DFT results

1. NaCuC2 [P4/mmm], (110) surface, 15.8 Å film: HSE06 conduction band minimum below the vacuum level 3.6 eV
2. SbTeBr [P3m1], two-dimensional crystal, 2L: HSE06+D3(BJ) (remark: doubtful) conduction band minimum below the vacuum level 5.7 eV
3. MgNiO3 [Pnma], (001) surface, 7.3 Å film: HSE06 conduction band minimum below the vacuum level 6.1 eV
4. NiRb2H4 [I4/mmm], (100)-oriented surface, film thickness 8.8 Å: PBEsol conduction band minimum below the vacuum level 2.0 eV
5. Ga4InAs4Sb [Cm], (010)-oriented surface, film thickness 4.1 Å: r2SCAN conduction band minimum below the vacuum level 3.7 eV
6. SrCaSb [I4/mmm], (100) surface, 9.7 Å film: TASK conduction band minimum below the vacuum level 1.8 eV
7. Ga2InP2Sb [Imm2], (010)-oriented surface, film thickness 10.3 Å: PBEsol conduction band minimum below the vacuum level 4.3 eV
8. Pt3Te8 [R-3], (0001)-oriented surface, film thickness 3.6 Å: HISS (remark: doubtful) conduction band minimum below the vacuum level 3.7 eV